revPBE gives RbAlPBr [Cc] an E_form of -0.89 eV/atom. DFT (PBEsol) gives NdMn2Si2 [No. 139] (uniaxially strained by +1% along [001]) an average strain perpendicular to the loading direction of -0.290 %. MACE-MPA-0 (machine-learned potential) gives MoC (molybdenum monocarbide) [No. 194] a volume of 10.3 Å³ per atom. DFT (PBE) gives TaSi [I41md] a Debye temperature (elastic) of 274.4 K.